First-principles data

## GaSiAsSe [C2/m, No. 12]
vdW-DF3-opt2 results
ρ: 4.40 g cm⁻³
ΔE vs. competing phases: 14 meV/atom

## InAs<sub>2</sub>Se<sub>2</sub> [R-3m, No. 166], spin-orbit: if heavy
r2SCAN results
logarithmic average phonon frequency ω<sub>log</sub> in r2SCAN, including any spin-orbit correction: 6.6 meV
clean-limit λ<sub>L</sub> (r2SCAN, SOC-corrected where applicable): 71 nm
r2SCAN superconducting coherence length in the clean limit, including any spin-orbit correction: 345 nm
spread of the SC gap Δ(k) over the FS (r2SCAN, incl. any SOC correction): 51 %
λ × mean-squared phonon energy from r2SCAN (SOC correction included, if any): 97 meV²

## LaBO<sub>3</sub> [P2<sub>1</sub>/m, No. 11], temperature: 300
Boltzmann equation in PET-MAD, on a structure that the potential relaxed and DFT didn't results
off-diagonal share of the lattice thermal conductivity at room temperature in an MLIP-based BTE calculation: 33.00 %
fraction of the scattering of heat-carrying phonons arising from four-phonon (4ph) processes at room temperature in a Boltzmann transport calculation with a machine learning interatomic potential (MLIP): 9.0 %
phonon MFP at 50% of cumulative κ<sub>L</sub> at room temperature from the Boltzmann transport equation with an MLIP: 13.3 nm
lattice thermal conductivity along the a axis at room temperature from the Boltzmann transport equation with a machine learning interatomic potential: 1.39 W/mK
κ<sub>L</sub> along b at room temperature (BTE, MLIP): 1.48 W/mK
lattice thermal conductivity along the c axis at room temperature (BTE, MLIP): 1.07 W/mK

## CsBa<sub>2</sub>SiO<sub>4</sub>F(112) surface [I4/mcm, No. 140]
r2SCAN results
surface energy σ: 0.54 J/m2

## KCaVO<sub>4</sub> [P2<sub>1</sub>/c, No. 14], temperature: 300
r2SCAN results
max. principal κ<sub>L</sub> (300 K, BTE, r2SCAN): 1.42 W/mK
isotropic average of the lattice thermal conductivity tensor at room temperature without isotopic disorder (phonon Boltzmann equation, r2SCAN meta-GGA): 1.17 W/mK
four-phonon scattering rate of heat-carrying phonons normalized to their total rate at room temperature (Boltzmann equation, r2SCAN functional): 15.2 %
κ-weighted median phonon MFP (r2SCAN, BTE, 300 K): 7.2 nm
r2SCAN-BTE κ<sub>l</sub> ∥ a at room temperature: 1.40 W/mK
lattice thermal conductivity along the b axis at room temperature (BTE, r2SCAN): 1.25 W/mK

## Cu6Mn13Ga5Te24 [C222]
a learned potential, quasi-harmonic to first order, on a structure that the potential relaxed and DFT didn't results
MLIP-predicted c-axis CTE at room temperature: 1.0 ×10⁻⁶ K⁻¹

## Ta3Be2GaC [Fd-3m]
r2SCAN results
rigidity modulus: 148 GPa
elastic modulus: 358 GPa

## Li<sub>6</sub>Zn<sub>5</sub>Mo<sub>11</sub>N<sub>22</sub> [P3m1, No. 156]
r2SCAN+rVV10 results
K<sub>0</sub>: 200 GPa

## Li2Sr2Ca2Ge2Te4Se3 [Cm]
r2SCAN+rVV10 results
min. optical phonon freq. (Γ point): 20 cm-1
highest optical phonon frequency for q → 0 including the nonanalytic term: 354 cm-1
mean polar phonon frequency: 23 cm-1

## CaAgI<sub>3</sub> [C2/m, No. 12]
r2SCAN results
rigidity modulus: 4 GPa
elastic modulus: 10 GPa

## ScTiO<sub>2</sub>(BO<sub>3</sub>) [Cc, No. 9]
HSE06 results
calculated energy gap: 4.36 eV

## NaAgSb<sub>2</sub> [Pna2<sub>1</sub>, No. 33], temperature: 900, carriers: electrons, doping: 19
r2SCAN results
longitudinal elastic modulus (AMSET input): 67 GPa

## CdTe
a model fitted to full electron-phonon transport (PBEsol, on bands fitted to HSE06's, with spin-orbit coupling) results
peak directionally averaged thermoelectric power factor for holes, predicted by a model fit to full matrix elements: 14 μW/(cm K²)

## CaAl<sub>2</sub>Sb<sub>2</sub> [R-3m, No. 166], temperature: 300, mass of: Ca, mass: 173.0
Boltzmann equation in r2SCAN+rVV10, with Ca's mass set to 173 results
off-diagonal share of the phonon thermal conductivity at room temperature from r2SCAN Boltzmann transport with one atomic species assigned a different mass: 1.40 %
relative weight of four-phonon processes in the scattering of heat-conducting phonons at room temperature after changing the mass of one atomic species (r2SCAN Boltzmann transport): 14.7 %
κ-weighted median phonon MFP at room temperature with mass substitution on one element (Boltzmann transport, r2SCAN meta-GGA): 22.7 nm
κ<sub>L</sub> along a at room temperature (BTE, r2SCAN, one element's mass modified): 5.05 W/mK
κ<sub>l</sub>,b (300 K, BTE, r2SCAN, mass substitution on one element): 5.05 W/mK
κ<sub>L</sub> along c at room temperature (r2SCAN BTE, mass of one atomic species changed): 4.56 W/mK

## K4Ga4Ge12Si7 [P-43n]
r2SCAN results
calculated energy gap: 0.85 eV

## Na<sub>14</sub>Cu<sub>7</sub>Ti<sub>5</sub>Sn<sub>2</sub>O<sub>28</sub> [P-1, No. 2]
r2SCAN+U results
mean atomic volume: 10.8 Å³/atom